DFT results

Task: estimate the r2SCAN+rVV10 result for Ga substituting for Si in Co3Si (space group P63/mmc) (1 in 6) (remark: doubtful: the cells may be in different spin or electronic states, so their differences needn't come from the stated change).
Answer: substitutional energy -0.92 eV

Q: What does DFT-HSE06 give for a neutral K interstitial in KAgRuF6 (space group P312) (27-atom cell, from the pure elements) (remark: doubtful: it includes the strain energy of another functional's geometry)?
A: The defect formation enthalpy ΔH<sub>f</sub> is -2.44 eV.